DFT results

[PBEsol] FePdNi2 (space group I4/mmm, #139) (remark: without LO-TO splitting): highest-frequency Γ mode without LO–TO splitting = 257 cm⁻¹
[HSE06@PBE] ordered Mg0.5Zn0.5O (space group P3m1, #156), (11-20) slab, 9.9 Å slab: VBM depth below vacuum = 7.25 eV
[PBE] Co2Ni2Cu, (001) surface slab, around 12 Å in thickness, indices relative to the ordered structure's axes, outermost Co exchanged for Ir: work function φ = 5.37 eV
[r²SCAN] WCo2 (space group Fd-3m) (remark: doubtful): E_form = 0.08 eV per atom
[PBEsol] ordered Sn0.125Si0.875 (space group Cmm2, #35), (010) slab, hydrogen-terminated film, 19.0 Å thick: conduction band minimum below the vacuum level = 3.97 eV
[PBE] ordered Hf0.5Zr0.5C (space group R-3m, #166), neutral Hf vacancy (V_Hf), +1% equibiaxial strain in (0001) ∥ cubic {111}, supercell size: 32 atoms: mean outward relaxation of the nearest neighbours around the defect = 0.100 Å, maximum host-atom displacement = 0.103 Å
[r²SCAN] GaAl2As3, (100) surface slab, ~8 Å slab cut parallel to the {110} planes of the cubic parent structure: conduction band minimum below the vacuum level = 4.08 eV
[PBE] CdZn3S2Se2 (space group P3m1): lowest ω_opt(Γ) (< 0 if imaginary) = 35.51 cm⁻¹
[PBE+D3(BJ)] InTe (space group P-6m2, #187), nanosheet, 2-layer slab: cleavage energy E_cl = 0.31 J/m²
[HSE06@PBE] monoclinic GaTe (space group C2/m, #12), nanosheet, 1 monolayer: conduction band minimum below the vacuum level = 3.26 eV
[SevenNet-0 (machine-learned potential)] ordered Mg0.5Hg0.5F2 (space group Cmmm, #65), neutral Hg-on-Mg antisite (Hg_Mg), in-plane biaxial strain of -0.8%, (100)-oriented ({110} in the tetragonal setting), supercell size 24 atoms, elemental reference states: defect formation energy = 6.32 eV
[RPBE] TiVMo6N8 (space group P-3m1, #164) (remark: doubtful: it includes the strain energy of another functional's geometry): mixing enthalpy with respect to P63/mmc TiMo3N4 and P63/mmc VMo3N4 = -0.295 meV/atom